First-principles data

DFT (PBEsol) run on VMoSn3Te10 [Cm, No. 8] (remark: doubtful: the cell and its end members may not have kept one structure) finished: ΔE_mix vs. C2/m V2Sn3Te10 and C2/m Mo2Sn3Te10 = -0.321 meV per atom